DFT results

Crystal & Case & Method & Remark & Result \\
\hline
amorphous phase of InGaZnO4 (270 K/ps quench) & O atom (bonded to 1 In, 1 Ga and 2 Zn at 1.83 to 2.24 Å), defect-free, melt-quenched sample 3 & LAK on r²SCAN geometries & such values missed their lab check; a learned potential made the glass & quadrupole coupling C_Q of ¹⁷O 2.56 MHz \\
amorphous phase of In-Ga-Zn-O with 2:1:1 cation stoichiometry & O atom (bonded to 2 In and 1 Ga; to 3 In and 1 Ga without the defect; 2.22 Å from the defect) at an O vacancy (charge +2; the missing O was bonded to 2 In and 1 Ga; nearest metals In at 2.2 Å, Ga at 2.7 Å, Zn at 2.7 Å, In at 2.7 Å and Zn at 3.0 Å) & LAK on r²SCAN geometries & such values missed their lab check; a learned potential made the glass & quadrupole coupling C_Q of ¹⁷O -3.86 MHz \\
amorphous In-Zn oxide (In:Zn = 1:3) & O atom (bonded to 1 In and 3 Zn; 3.89 Å from the defect) at interstitial H (charge -1; as a hydroxyl; nearest metals Zn at 2.2 Å, Zn at 2.4 Å, Zn at 2.4 Å, In at 2.6 Å and Zn at 2.7 Å) & LAK on r²SCAN geometries & such values missed their lab check; a learned potential made the glass; it may ionize in a larger cell; metals trap two of the electrons, and in HSE06 such forms are almost never as stable as charge +1; includes a lasting rearrangement of the glass & quadrupole coupling C_Q of ¹⁷O -3.28 MHz \\
amorphous phase of In-Ga-Zn-O with 1:2:1 cation stoichiometry & O atom (bonded to 1 Ga and 2 Zn; 3.49 Å from the defect) at an O vacancy (charge 0; the missing O was bonded to 1 In, 2 Ga and 1 Zn; nearest metals Ga at 1.6 Å, In at 1.6 Å, Zn at 1.9 Å, Ga at 3.2 Å and Ga at 3.2 Å) & DFT-r2SCAN & such values missed their lab check; a learned potential made the glass; includes a lasting rearrangement of the glass & quadrupole coupling C_Q of ¹⁷O 4.15 MHz; field-gradient asymmetry η 0.58 \\
amorphous In-Ga-Zn oxide (In:Ga:Zn = 1:1:2) & O atom (bonded to 1 In, 1 Ga and 2 Zn at 1.91 to 2.25 Å), defect-free, quenched sample 1 & r²SCAN with semicore states & such values missed their lab check; a learned potential made the glass; the sign means little, as η is near 1 & quadrupole coupling C_Q of ¹⁷O 1.61 MHz \\
amorphous phase of In-Ga-Zn-O with 3:1:1 cation stoichiometry & O atom (bonded to 3 In at 2.10 to 2.14 Å) (the lower in coupling of 2 such), defect-free, melt-quenched sample 3 & LAK on r²SCAN geometries & such values missed their lab check; a learned potential made the glass & quadrupole coupling C_Q of ¹⁷O 3.78 MHz \\
amorphous Ga2O3 & O atom (bonded to 3 Ga; 2.57 Å from the defect) at interstitial H (charge -1; as H on metal; nearest metals Ga at 1.5 Å, Ga at 2.7 Å, Ga at 2.9 Å, Ga at 3.1 Å and Ga at 3.4 Å) & LAK on r²SCAN geometries & such values missed their lab check; a learned potential made the glass; usually not the lowest form at this charge & quadrupole coupling C_Q of ¹⁷O 5.59 MHz \\
amorphous InGaO_x (In/Ga = 3/1) & O atom (bonded to 3 In; 3.08 Å from the defect) at an O vacancy holding one H (charge -1; as H on metal; the missing O was bonded to 1 In and 2 Ga; nearest metals Ga at 1.7 Å, Ga at 1.9 Å, In at 2.0 Å, In at 3.2 Å and Ga at 3.2 Å) & HSE06 on r²SCAN geometries & such values missed their lab check; a learned potential made the glass; it may ionize in a larger cell; metals trap two of the electrons, and in HSE06 such forms are almost never as stable as charge +1 & quadrupole coupling C_Q of ¹⁷O 5.56 MHz \\
amorphous InZnO_x (In/Zn = 1/1) & O atom (neighbours Zn at 2.05 Å (which has 5 O), In at 2.11 Å (4 O), In at 2.28 Å (6 O), In at 2.32 Å (4 O); 2.62 Å from the defect) at an O vacancy holding two H (charge 0; as two H on metals; the missing O was bonded to 4 In; nearest metals In at 2.1 Å, In at 2.2 Å, In at 2.2 Å, In at 2.3 Å and Zn at 3.5 Å) & HSE06 on r²SCAN geometries & such values missed their lab check; a learned potential made the glass & quadrupole coupling C_Q of ¹⁷O 2.53 MHz; field-gradient asymmetry η 0.25 \\
am-In2O3 & O atom (bonded to 3 In at 2.05 to 2.19 Å), defect-free, melt-quenched sample 2 & DFT-r2SCAN & such values missed their lab check; a learned potential made the glass & quadrupole coupling C_Q of ¹⁷O 3.05 MHz; field-gradient asymmetry η 0.84 \\
amorphous InGaO_x (In/Ga = 1/1) & O atom (bonded to 3 In and 1 Ga; to 2 In and 1 Ga without the defect; 2.95 Å from the defect) at interstitial H (charge -1; as a hydroxyl; nearest metals Ga at 2.5 Å, Ga at 2.5 Å, Ga at 2.5 Å, In at 2.5 Å and Ga at 3.1 Å) & DFT-r2SCAN & such values missed their lab check; a learned potential made the glass; metals trap two of the electrons, and in HSE06 such forms are almost never as stable as charge +1; includes a lasting rearrangement of the glass & quadrupole coupling C_Q of ¹⁷O 3.69 MHz; field-gradient asymmetry η 0.39 \\